Within HSE06, vanadium substituting for molybdenum in 2H-MoSe$_2$ (remark: not converged with the cell's size; less sure for a partly filled d or f shell; this method missed its lab check) is found to have an acceptor ionization energy (0/1-) of 0.25 eV and a trap depth E$_c$ − E$_t$ (0/1-) of 1.16 eV.
Bi on Cd's site in zinc-blende CdTe in F-43m was studied in HSE06 (remark: spin-orbit coupling matters here, and is left out), where its trap level E$_t$ − E$_v$ (1+/0) equals 1.51 eV and its donor ionization energy (1+/0) equals 0.06 eV. When CdTe (F-43m) is measured, the defect level above the valence band is 0.71 eV (single crystal, for Bi, donor, Bi on Cd site).
Within r2SCAN with HSE06 band edges, a Pt$_{Ta}$ center in ferroelectric TaLiO$_3$ (remark: spin-orbit coupling matters here, and is left out; less sure for a partly filled d or f shell; the carriers may be the host's own; a charge may not be stable; the host's gap is unsure) is found to have a trap level E$_t$ − E$_v$ (3+/2+) of 0.65 eV and a trap depth E$_c$ − E$_t$ (3+/2+) of 4.79 eV.
Within r²SCAN, Ti on Y's site in cubic Y2O3 in Ia-3 (in its lowest form at each charge) (remark: not checked against measurements) is found to have a trap level E$_t$ − E$_v$ (1+/0) of 3.26 eV, a pressure coefficient of the (+1/0) charge transition level with respect to the valence band edge of 27 meV/GPa and a pressure coefficient of the depth of the (+1/0) charge transition level below the conduction band edge of 0 meV/GPa.
As on Si's site next to interstitial Si in diamond cubic Si in Fd-3m (net spin 1 μB at charge 0 and 0 μB at charge -1) was studied in r²SCAN (remark: it has rearranged away from the named sites; this method missed its lab check), where its acceptor ionization energy (0/1-) equals 0.52 eV and its trap depth E$_c$ − E$_t$ (0/1-) equals 0.25 eV.
Within HISS, Tc on Ti's site in tetragonal SrTiO3 in I4/mcm (net spin 2 μB at charge +1 and 3 μB at charge 0) (remark: depends on the cell's size; may include a distortion of the host itself; this method missed its lab check) is found to have a trap level E$_t$ − E$_v$ (1+/0) of 1.82 eV and a donor ionization energy (1+/0) of 2.24 eV.
A N$_{O}$ center in α-Al$_2$O$_3$ (total magnetic moment 1 μB for q = 0 and 0 μB for q = -1) was studied in r²SCAN (remark: this method missed its lab check), where its acceptor ionization energy (0/1-) equals 2.22 eV and its trap depth E$_c$ − E$_t$ (0/1-) equals 4.94 eV.
adsorbed In atom (In_ad) on free-standing monolayer 1T-PtS$_2$ was studied in r2SCAN+rVV10 (remark: depends on the cell's size; such values missed their lab check), where its acceptor ionization energy (0/1-) equals 2.33 eV, its trap depth E$_c$ − E$_t$ (0/1-) equals -0.26 eV and its absolute (0/-1) transition level (vacuum level = 0) equals -4.35 eV.
O on As's site next to a vacancy of As in zinc-blende GaAs in F-43m (net spin 1 μB at charge +1 and 0 μB at charge 0, in a metastable form at charge +1) was studied in HISS (remark: one charge is never the lowest (negative U); this method missed its lab check), where its trap level E$_t$ − E$_v$ (1+/0) equals 0.60 eV and its donor ionization energy (1+/0) equals 1.12 eV.
Within r2SCAN+rVV10 + SOC, substitutional F at the S site in a freestanding 2H-WS$_2$ monolayer under a tensile biaxial strain of 4% (remark: such values missed their lab check) is found to have a trap level E$_t$ − E$_v$ (1+/0) of 0.30 eV, a donor ionization energy (1+/0) of 0.68 eV and an absolute (+1/0) transition level (vacuum level = 0) of -5.37 eV.
A B$_{Si}$ center in 3C-SiC was studied in DD-RSH-CAM (remark: this method missed its lab check), where its acceptor ionization energy (0/1-) equals 0.55 eV and its trap depth E$_c$ − E$_t$ (0/1-) equals 1.90 eV. Experiment gives SiC (3C, F-43m) a defect level above the valence band of 0.3 eV (for B, acceptor, shallow boron level).
A C$_{Zr}$ center in ZrSiO$_4$ in I4$_1$/amd, tetragonal was studied in DD-RSH-CAM (remark: the carriers may be the host's own; a charge may not be stable), where its trap level E$_t$ − E$_v$ (4+/3+) equals 1.17 eV, its trap depth E$_c$ − E$_t$ (4+/3+) equals 6.83 eV, its trap level E$_t$ − E$_v$ (3+/1+) equals 1.96 eV and its trap depth E$_c$ − E$_t$ (3+/1+) equals 6.04 eV.